crystal; space group; case; theory; remark; result
Mg4Sc3Ag; P4/mmm; -; HSE06 hybrid DFT; -; near-Fermi-level density of states (DOS, window half-width ≈ 0.4 eV) 0.601 states/eV per atom
SrMn2Si2; Fmmm; -; r2SCAN meta-GGA; -; volume per atom 19.6 Å3/atom
Ga2Al3O8; C2/m; (100) surface, 4.5 Å film; r2SCAN meta-GGA; -; near-Fermi-level density of states (DOS, window half-width ≈ 0.2 eV) 0.671 states/eV per atom
Cd2Sn2PSb3; C2; lead substituting for tin (PbSn), 1 of 8 replaced; DFT-LDA; doubtful: it includes the strain energy of another functional's geometry; substitution energy 0.40 eV
W4MoGe5Si5; P1; aluminum substituting for germanium (AlGe) (next to 2 Ge, 3 Si and 5 W), 1 of 10 replaced; HSE06 hybrid DFT; -; near-Fermi-level density of states (DOS, window half-width ≈ 0.4 eV) 0.162 states/eV per atom
Nb2GaN; P6_3/mmc; -; r2SCAN meta-GGA; -; near-Fermi-level density of states (DOS, window half-width ≈ 0.2 eV) 0.389 states/eV per atom
MgRu2Ge2; P4/mbm; gold substituting for ruthenium (AuRu), 1 of 12 replaced; SevenNet-0 (machine-learned potential); -; substitution energy 0.52 eV
Ba4AuGa; P4/mmm; Y substituting for Ba (next to 5 Ba and 4 Ga), 1 in 16; r2SCAN meta-GGA; -; near-Fermi-level density of states (DOS, window half-width ≈ 0.4 eV) 0.902 states/eV per atom